First-principles data

Mo₂STe₃ (space group #31), atomically thin sheet, 1 ML
functional: r²SCAN+rVV10
remark: doubtful
hole effective mass mh* harmonically averaged over directions: 1.212 mₑ

rubidium magnesium bismuth arsenide (Rb₄Mg₄Bi₃As) (space group #107)
functional: PBEsol
hole effective mass mh* harmonically averaged over directions: 0.429 mₑ
mixing enthalpy with respect to P4/nmm RbMgAs and P4/nmm RbMgBi: 12.35 meV atom⁻¹

InSbSSe2 (space group P3m1)
functional: HLE17
hole effective mass mh* harmonically averaged over directions: 0.662 mₑ

InSb2Se (space group P-1)
functional: r2SCAN
hole effective mass mh* harmonically averaged over directions: 0.271 mₑ

InGa₃P₂Sb₂ (space group #5)
functional: PBEsol
hole effective mass mh* harmonically averaged over directions: 0.087 mₑ
VRH shear modulus G: 35.90 GPa
VRH-averaged elastic modulus E: 90.42 GPa
Poisson's ratio (Voigt–Reuss–Hill average): 0.259
Vickers hardness predicted by an empirical model: 5.422 GPa
polycrystalline longitudinal sound velocity: 4.616 km s⁻¹

magnesium silver indium selenide (Mg₂AgInSe₄) (space group #121)
functional: r2SCAN
hole effective mass mh* harmonically averaged over directions: 0.443 mₑ
VRH shear modulus G: 15.60 GPa
VRH-averaged elastic modulus E: 42.42 GPa
elastic stiffness coefficient c11: 63.85 GPa
elastic stiffness coefficient c12: 45.29 GPa
elastic stiffness coefficient c13: 44.39 GPa

Ba₄LiAg₃Hf₂S₁₀ (space group #1)
functional: r2SCAN
hole effective mass mh* harmonically averaged over directions: 0.783 mₑ

Ga₃PAsSb (space group #36)
functional: r2SCAN
hole effective mass mh* harmonically averaged over directions: 0.155 mₑ

Cu2Al2Se2TeS (space group P1)
functional: PBEsol
hole effective mass mh* harmonically averaged over directions: 0.337 mₑ
VRH shear modulus G: 29.26 GPa
VRH-averaged elastic modulus E: 77.30 GPa
ω_max(Γ) of the simulation cell: 392.6 cm-1
mixing enthalpy with respect to Cc CuAlSeTe and Cc CuAlSeS: 16.92 meV atom⁻¹
Poisson's ratio (Voigt–Reuss–Hill average): 0.321

Al₃Ga₃N₅P (space group #1)
functional: PBEsol
hole effective mass mh* harmonically averaged over directions: 1.050 mₑ
median of the energy distribution of optical transitions: 6.486 eV
mixing enthalpy with respect to R3 Al₆N₅P and R3 Ga₆N₅P: -3.814 meV atom⁻¹

In₃Al₂AsSb₄ (space group #5)
functional: mBEEF
hole effective mass mh* harmonically averaged over directions: 0.104 mₑ

tungsten osmium telluride (W₂OsTe₄) (space group #2)
functional: mBEEF
hole effective mass mh* harmonically averaged over directions: 0.556 mₑ

1T-HfS₂, atomically thin sheet, 1 ML
functional: LDA
hole effective mass mh* harmonically averaged over directions: 0.236 mₑ

PbGeSn₂Se₃Te (space group #38)
functional: HISS
hole effective mass mh* harmonically averaged over directions: 0.176 mₑ

CsScCdCl6 (space group P312)
functional: r²SCAN+SOC
remark: doubtful
hole effective mass mh* harmonically averaged over directions: 6.443 mₑ

Sr₆Te₃S₂Se (space group #5)
functional: r2SCAN
hole effective mass mh* harmonically averaged over directions: 0.473 mₑ
mixing enthalpy with respect to C2/m Sr₆S₅Se and C2/m Sr₆Te₅Se: 38.40 meV atom⁻¹

Fr3CsH4O4 (space group P1)
functional: r2SCAN
remark: doubtful
hole effective mass mh* harmonically averaged over directions: 2.312 mₑ

Cu₂AgTaSSe₃ (space group #8)
functional: r2SCAN
hole effective mass mh* harmonically averaged over directions: 0.711 mₑ
VRH shear modulus G: 18.32 GPa
VRH-averaged elastic modulus E: 46.27 GPa
mixing enthalpy with respect to R3m Ag₃TaSSe₃ and R3m Cu₃TaSSe₃: -7.832 meV atom⁻¹
Poisson's ratio (Voigt–Reuss–Hill average): 0.263
polycrystalline longitudinal sound velocity: 3.129 km s⁻¹

thallium indium zirconium telluride (Tl₅In₃Zr₂Te₈) (space group #1)
functional: r2SCAN
hole effective mass mh* harmonically averaged over directions: 0.428 mₑ
mixing enthalpy with respect to C2/m Tl₄ZrTe₄ and C2/m In₄ZrTe₄: -2.570 meV atom⁻¹

magnesium mercury zinc sulfide (MgHg₂ZnS₄) (space group #160)
functional: r2SCAN
hole effective mass mh* harmonically averaged over directions: 0.314 mₑ

Sr₂CdPAs (space group #36)
functional: BEEF-vdW
hole effective mass mh* harmonically averaged over directions: 0.316 mₑ

gallium aluminum antimonide (Ga₄AlSb₅) (space group #119)
functional: r2SCAN
hole effective mass mh* harmonically averaged over directions: 0.089 mₑ

BeZnCuGaS₄ (space group #82)
functional: PBEsol
hole effective mass mh* harmonically averaged over directions: 0.514 mₑ
VRH shear modulus G: 42.34 GPa
VRH-averaged elastic modulus E: 109.5 GPa
ω_max(Γ) of the simulation cell: 532.2 cm-1
mixing enthalpy with respect to I4̄2m Be₂CuGaS₄ and I4̄2m Zn₂CuGaS₄: -3.533 meV atom⁻¹
Poisson's ratio (Voigt–Reuss–Hill average): 0.292

francium palladium hydride (Fr₂PdH₆) (space group #225)
functional: r2SCAN
hole effective mass mh* harmonically averaged over directions: 1.772 mₑ